Simulation summary

InP in No. 216, ordered alloy formed by replacing 1 out of every 8 P atoms with Si, In₈P₇Si (F4̄3m), uncharged cell, pure shear stress on (111) along [112̄], other stresses zero | DFT-r2SCAN | separation of the indium–phosphorus neighbours most extended by the load when sheared to 38.5% strain 2.661 angstrom | separation of the indium–phosphorus neighbours most extended by the load when sheared to 42% strain 2.680 angstrom